Computed values

antiperovskite Sr3NSb (Pm-3m), biaxially strained by -3% in the (001) plane, cell otherwise fixed | PBEsol | strain energy: 22.09 meV per atom | mean in-plane stress σ∥ (positive = tensile): -4.594 GPa
Mg4AsSe2Cl (I4/mmm) | PBEsol | ⟨ε∞⟩: 6.844 | polarization-averaged long-wavelength refractive index: 2.616
NaLiAg2HfS4 (P-42m) | r2SCAN | mean atomic volume: 24.8 Å^3/atom
Ta3NbW4 (P4/mmm) | r2SCAN | formation energy from the elements: -0.08 eV/atom
ZrAuCuSn (F-43m) | MACE-MPA-0 (machine-learned potential) | lowest zone-center optical phonon frequency (negative if imaginary): 86.06 cm⁻¹
ordered GeSe0.5Te0.5 (R3m), (0001) plane strained biaxially by +2% | r2SCAN+rVV10 | mean atomic volume: 27.2 Å^3/atom
β-magnesium silver antimonide (P4/nmm), (100) plane strained biaxially by +2.25% | SCAN | mean density of states in a window of roughly ±0.2 eV centred on EF: 0.126 states/eV per atom | strain energy: 7.373 meV per atom | mean in-plane stress σ∥ (positive = tensile): 2.393 GPa
AgNiTe2 (R-3m) | PBEsol (remark: without LO-TO splitting) | highest phonon wavenumber at q = 0 (without LO–TO splitting): 199 cm⁻¹